Within r2SCAN+rVV10, a surface Rh atom (bonded to H and 9 Rh; level with the adsorbate-free surface's top heavy atom; one of 2 alike) beside the adsorbed product of the step NMe2* → MeN=CH2* + H* (earlier: NMe2 is adsorbed alone) on bare Rh(111) slab (coverage 1.01 per nm²) (remark: the product may have lower forms) is found to have an internuclear distance of the rhodium-hydrogen bond of 1.86 Å, a shortest Rh–Rh bond of 2.63 Å and a longest Rh–Rh bond length of 2.74 Å.